Computed values

NiSi2P3 [Imm2] by PBEsol → electron-phonon coupling strength λ 0.216, electronic mean free path ℓ at room temperature 12.53 nm
MoPd2 [Cmcm] by r2SCAN → electron-phonon coupling strength λ 0.288, electronic mean free path ℓ at room temperature 8.289 nm
Mg2PtAg [Fm-3m] by r2SCAN → electron-phonon coupling strength λ 0.250, electronic mean free path ℓ at room temperature 22.33 nm
Ag3Al [Pmm2], same cell size and shape as Ag3In by PBEsol (remark: doubtful: the cells may differ in a second way, such as a distortion that only some of them made, so their differences needn't come from the stated change) → electron-phonon coupling strength λ 0.427, electronic mean free path ℓ at room temperature 12.44 nm
RuPdZnGa [Pmmm] by r2SCAN → electron-phonon coupling strength λ 0.153, electronic mean free path ℓ at room temperature 20.64 nm
CaLaPdZn [F-43m], same cell size and shape as CaLaPdAu by PBEsol → electron-phonon coupling strength λ 0.542, electronic mean free path ℓ at room temperature 4.378 nm
Cu6SnSb [Fm-3m], same cell size and shape as Rh6SnSb by PBEsol → electron-phonon coupling strength λ 0.447, electronic mean free path ℓ at room temperature 8.996 nm
K2HfRuO6 [Fm-3m], on the lattice of K2NbRuO6 by r2SCAN → electron-phonon coupling strength λ 0.142, electronic mean free path ℓ at room temperature 12.59 nm
Sr2Cu2In [Immm] by r2SCAN → electron-phonon coupling strength λ 0.330, electronic mean free path ℓ at room temperature 7.542 nm
NiCu3 [Pm-3m] by PBEsol → electron-phonon coupling strength λ 0.098, electronic mean free path ℓ at room temperature 28.55 nm
PtPd3Ge2Si2 [Amm2], same cell size and shape as PtNi3Ge2Si2 by r2SCAN → electron-phonon coupling strength λ 0.202, electronic mean free path ℓ at room temperature 20.70 nm
RuRhGaGe [F-43m], on the lattice of RuCoGaGe by r2SCAN → electron-phonon coupling strength λ 0.141, electronic mean free path ℓ at room temperature 19.07 nm
HfTa2Ge2Si4 [C222] by r2SCAN → electron-phonon coupling strength λ 0.268, electronic mean free path ℓ at room temperature 16.26 nm
Al4N2PSb [Pm], +0.5% [001] uniaxial strain by r2SCAN (remark: doubtful) → electron-phonon coupling strength λ 1.187, electronic mean free path ℓ at room temperature 9.230 nm
PdCu3 [Cmcm] by PBEsol → electron-phonon coupling strength λ 0.123, electronic mean free path ℓ at room temperature 29.98 nm
WMoRu4Ir2 [Amm2] by r2SCAN → electron-phonon coupling strength λ 0.358, electronic mean free path ℓ at room temperature 8.726 nm
Ti3AlB4 [Pmmm] by r2SCAN → electron-phonon coupling strength λ 0.306, electronic mean free path ℓ at room temperature 7.835 nm
Al5Si [Cmmm] by r2SCAN → electron-phonon coupling strength λ 0.622, electronic mean free path ℓ at room temperature 13.49 nm
HfV4W [F-43m] by r2SCAN (remark: doubtful) → electron-phonon coupling strength λ 1.779, electronic mean free path ℓ at room temperature 1.179 nm
IrNiCu4 [P4/mmm] by PBEsol (remark: doubtful) → electron-phonon coupling strength λ 0.260
Ta3W4Ru [Pmm2] by r2SCAN → electron-phonon coupling strength λ 0.620, electronic mean free path ℓ at room temperature 3.099 nm
VWCN [P3m1], +1.6% uniaxial strain along [11-20] by PBEsol (remark: doubtful) → electron-phonon coupling strength λ 0.119, electronic mean free path ℓ at room temperature 15.65 nm
W4GeSi7 [Pmm2] by r2SCAN → electron-phonon coupling strength λ 0.087, electronic mean free path ℓ at room temperature 45.22 nm
TiRu3RhAl3 [Amm2] by r2SCAN → electron-phonon coupling strength λ 0.186, electronic mean free path ℓ at room temperature 16.09 nm